Calculated properties

crystal, symmetry, case, theory, result
Sr2ZnWO6, I4/m, "(112) surface, ending in 2 O over O, from the bulk band edges", DFT-r2SCAN, conduction band minimum below the vacuum level 3.15 eV
BiSb3Se6, P21/m, "interstitial hydrogen (H(i)), under the most favorable growth conditions for the defect", r2SCAN+rVV10 with HSE06 band edges, formation energy ΔE_f with the Fermi level at the center of the bandgap 1.27 eV